Calculations on SrNiCu2 (11-20) (space group R3m, rhombohedral) (slab thickness = 10.3 Å) with AM05 yield an electronic density of states near the Fermi level (within about 0.2 eV) of 0.494 states/eV per atom. With PBEsol, we obtain for the (100) surface of MnFe2Co3 (space group Cmmm) (8.3 Å film) an electronic density of states near the Fermi level (within about 0.2 eV) of 1.193 states/eV per atom, a spin polarization near the Fermi level of -30.10 % and a highest spin magnetic moment among all atomic sites of 3.748 μB. With r²SCAN+SOC, we obtain for HfTiSi (space group P4/nmm) an electronic density of states near the Fermi level (within about 0.2 eV) of 0.777 states/eV per atom. With PBEsol, we obtain for Pd4Te (001) (space group P-421c, tetragonal) (slab thickness = 8.6 Å) an electronic density of states near the Fermi level (within about 0.2 eV) of 0.804 states/eV per atom. Calculations on Fe5Co4Ge (100) (space group C2/m, monoclinic) (slab thickness = 23.0 Å) with PBEsol yield an electronic density of states near the Fermi level (within about 0.2 eV) of 0.681 states/eV per atom, a spin polarization near the Fermi level of -33.80 % and a highest spin magnetic moment among all atomic sites of 2.917 μB. Calculations on the (10-10) surface of Sc3FeIn3Ge2 (space group P-62m) (12.2 Å film) with LDA yield an electronic density of states near the Fermi level (within about 0.2 eV) of 0.711 states/eV per atom. With vdW-DF, we obtain for Sc2Rh4ZnSn (space group R-3m) an electronic density of states near the Fermi level (within about 0.2 eV) of 0.222 states/eV per atom. With PBEsol, we obtain for the (100) surface of KLaNb2O6 (space group I-42m) (5.6 Å film) an electronic density of states near the Fermi level (within about 0.2 eV) of 0.472 states/eV per atom. Calculations on B2 ScZn (110) (space group Pm-3m, cubic) (slab thickness = 14.0 Å) with r2SCAN yield an electronic density of states near the Fermi level (within about 0.2 eV) of 0.967 states/eV per atom. With TM, we obtain for Sr3MgIn (001) (space group Cmcm, orthorhombic) (slab thickness = 11.5 Å) an electronic density of states near the Fermi level (within about 0.2 eV) of 0.759 states/eV per atom. With LDA, we obtain for TiNbWAl (110) (space group F-43m, cubic) (slab thickness = 11.2 Å) an electronic density of states near the Fermi level (within about 0.2 eV) of 0.751 states/eV per atom. With r2SCAN, we obtain for the (11-20) surface of Ta3TiC4 (space group R-3m) (4.7 Å film) an electronic density of states near the Fermi level (within about 0.2 eV) of 0.513 states/eV per atom. With r2SCAN, we obtain for NiAl4 (space group I4/mmm) an electronic density of states near the Fermi level (within about 0.2 eV) of 0.318 states/eV per atom. With v2-sregTM, we obtain for LaScPt2Ge2 (space group P-3m1, trigonal) an electronic density of states near the Fermi level (within about 0.2 eV) of 0.368 states/eV per atom. With PBEsol, we obtain for WNi2 (110) (space group Immm, orthorhombic) (slab thickness = 10.6 Å) an electronic density of states near the Fermi level (within about 0.2 eV) of 0.727 states/eV per atom. With r²SCAN+SOC, we obtain for Zr3W3N4 (space group C2, monoclinic) an electronic density of states near the Fermi level (within about 0.2 eV) of 0.431 states/eV per atom.